First-principles data

a-In-Zn-O (cation ratio In:Zn = 1:3), O atom (bonded to 4 Zn; 3.24 Å from the defect) at an O vacancy with one H 2.2 Å away (charge -1; as H on metal; the missing O was bonded to 1 In and 3 Zn; the metals nearest to the vacant site are Zn at 1.6 Å, In at 1.9 Å, Zn at 2.1 Å, Zn at 2.2 Å and Zn at 3.2 Å) by DFT-r2SCAN (remark: such values missed their lab check; a learned potential made the glass; the structure isn't a minimum in HSE06; it may ionize in a larger cell; metals trap two of the electrons, and in HSE06 such forms are almost never as stable as charge +1) -> electric quadrupole coupling constant C_Q of the O-17 nucleus -1.82 MHz, asymmetry η<sub>Q</sub> of the quadrupole coupling tensor 0.74
β-Ga<sub>2</sub>O<sub>3</sub>, Pb<sub>Ga</sub> center, charge -1, on the Ga site with 6 O at 1.94 to 2.07 Å, atom: O with 2 Ga at 1.79 Å and 1 Pb at 2.28 Å, 2.3 Å from the defect by DFT-r2SCAN -> QTAIM atomic charge of O in the ground state -1.30 e, Δq<sub>Bader</sub>(O) relative to the pristine bulk 0.00 e
diamond (C), (Al<sub>C</sub> + B<sub>C</sub>) complex, charge +1, spin 1/2, about Cs symmetry, nucleus: B with 3 C at 1.53 Å and 1 Al at 1.92 Å, part of the defect, 3.13 Å from the atom with the most spin by r2SCAN on HSE06 geometries (remark: probably depends on the cell's size) -> C<sub>Q</sub>(¹¹B) 4.17 MHz, Voronoi atomic spin population ρ 0.004 electrons
Ta(CH<sub>3</sub>)<sub>3</sub>Cl<sub>2</sub>* → Ta(CH<sub>3</sub>)<sub>2</sub>Cl<sub>2</sub>* + CH<sub>3</sub>* on H-precovered, Si-terminated TaSi<sub>2</sub>(10-12) (13.8 H/nm²), surface cell area 1.53 nm² by harmonic transition-state theory on RPBE//rev-vdW-DF2 (remark: the surface itself rearranges; may be too fast, as any rise to the separated fragments isn't counted; the reactant is unbound in this method, so this means little) -> log10(k<sub>f</sub>/s⁻¹) at 200 °C -3.1, log10(k<sub>f</sub>/s⁻¹) at 300 °C -0.6, log10(k<sub>f</sub>/s⁻¹) at 400 °C 1.1
wurtzite AlN [P6<sub>3</sub>mc], (Ge<sub>Al</sub> + V<sub>Al</sub>) complex, charge +1, spin 3/2, about Cs symmetry, nucleus: Al with 4 N at 1.87 to 1.89 Å, 1.88 Å from the atom with the most spin, mean of 2 alike by DFT-HSE06 (remark: the isotropic part lacks core polarization) -> ²⁷Al isotropic hyperfine coupling constant -9.41 MHz, ²⁷Al dipolar hyperfine coupling b (A<sub>∥</sub> = a<sub>iso</sub> + 2b) 0.38 MHz
ordered Mg<sub>0.125</sub>Zn<sub>0.875</sub>Se [F-43m], Ge<sub>Se</sub> center, ordered alloy, 16e site, 4 Zn neighbours at a mean 2.47 Å by r2SCAN with HSE06 band edges (remark: a further charge may be stable) -> maximum stable charge state, q<sub>max</sub> 4 e, lower end of the stable charge-state range -2 e
shorted metal-ferroelectric-metal structure of Pca2_1 ZrO<sub>2</sub>(001) with W(110) as top and bottom electrodes, 8 cation planes thick, bcc W strained to fit the film, abrupt single-domain model, polarization counted from cubic fluorite, with 1 O added for each outermost cation at its top interface, polarized away from the top interface by RPBE on r2SCAN+rVV10 geometries (remark: not checked against measurements) -> top-contact Schottky barrier for electrons minus that of the stoichiometric contact 0.28 eV
α-Al<sub>2</sub>O<sub>3</sub> [R-3c], (Mg<sub>Al</sub> + N<sub>O</sub>) complex, charge +1, spin 1/2, about C1 symmetry, nucleus: Al with 6 O at 1.83 to 1.98 Å, 2.84 Å from the atom with the most spin by DD-PBE0 on HSE06 geometries (remark: the isotropic part lacks core polarization) -> ²⁷Al isotropic hyperfine coupling constant 18.3 MHz, ²⁷Al dipolar hyperfine coupling b (A<sub>∥</sub> = a<sub>iso</sub> + 2b) 2.38 MHz